Simulation summary

compound, space group, system, theory, calculated minimum direct energy gap [eV], experiment
ordered Y3Sc0.5In0.5N4, C2/m, -, DFT (PBEsol), 0.674, -
Y3BiO4Se2, Amm2, +1% (010) biaxial strain, r2SCAN meta-GGA, 2.476, -
Pb2InVO6, Pmm2, -, r2SCAN meta-GGA, 1.510, -
ordered Ge0.5Si0.5O2, Cmmm, [100] axis strained uniaxially by +1%, GW (G0W0 from PBE), 4.984, -
HfZrO4, P-4m2, -1.2% biaxial strain in the (001) plane, HSE06 hybrid DFT, 6.070, -
CaB2PtO6, R-3, -, SCAN, 3.013, -
Pb2SSe, -, "sheet, +0.5% biaxial strain in its plane", HSE06@PBE, 1.787, -
ordered W0.5Mo0.5O3, Pmm2, +1% (010) biaxial strain, mBJ, 1.507, -
AlAsO4, P3121, +4.5% (0001) biaxial strain, vdW-DF-cx, 4.059, -
ordered CuIn0.5Al0.5Se2, P-3m1, -, DFT (PBEsol), 0.541, -
CuBr, P63/mmc, -, GFN1-xTB (tight binding), 1.002, "CuBr (zinc blende, F-43m): band gap 2.91 eV (300 K)"
ordered Sn0.25Ge0.25Si0.5O2, Cmmm, +1.6% (001) biaxial strain, HSE03, 3.544, -
ScBiO2Te, I4mm, -, TASK, 2.411, -
Ge2SiN4, Cc, -1% (001) biaxial strain, PBE+D3, 2.734, -
ordered GeS0.25Se0.25Te0.5, Pm, -, GW (G0W0 from PBE), 0.751, -
ordered Hf0.5Zr0.5GeO4, I-4, "+2.25% biaxial strain parallel to (100), zero out-of-plane strain", r2SCAN meta-GGA, 4.624, -